r2SCAN with spin–orbit coupling gives Y(OH)2Cl (space group P21/m) a spin splitting of the valence band of 0.00 meV, a valence-band spin-splitting strength α_v of 0.00 eV Å, a CB spin splitting of 0.00 meV and a CB spin-splitting coefficient α of 0.00 eV Å.
r2SCAN with spin–orbit coupling predicts that Y3ScS6 (space group P21/m) has a spin splitting of the valence band of 0.00 meV, a valence-band spin-splitting strength α_v of 0.00 eV Å, a CB spin splitting of 0.00 meV and a CB spin-splitting coefficient α of 0.00 eV Å.